First-principles data

When the reaction O-Sn(NMe2)3* + OH → O-Sn(NMe2)2(NMeCH2)* + H2O (hydrogen abstraction by a radical; following O-H* + Sn(NMe2)4 → O-Sn(NMe2)3* + HNMe2; the grafted Sn is bonded to one O of the surface) on hydroxylated (101) surface of α-cristobalite SiO2, 4.9 OH nm⁻², all single silanols (1.63 nm² slab cell) is calculated with ωB97M-V//r²SCAN+rVV10 (remark: not checked against measurements; depends on whether the radical takes a hydrogen bond), the energy of the transition state above the separated reactants is -1.18 eV and the reverse barrier from the adsorbed products is 0.53 eV.

We ran HSE06-D3(BJ)//r²SCAN+rVV10 on the reaction [CHO2]* + Mo(CO)6 → [CHO2]Mo(CO)5* + CO at a full inhibitor layer of HCOOH (bound by HCOOH + OH* → CHO2* + H2O; 4.5 per nm²), less one molecule per cell, on a-Al2O3 with a surface OH coverage of 7.2 per nm² (lateral cell area: 1.11 nm²) (remark: not checked against measurements; an unconfirmed saddle; one patch of a glass that a learned potential made; the slab has a lower form) and found that its saddle-point energy relative to the isolated reactants is 0.68 eV and its activation energy from the adsorbed state is 1.41 eV.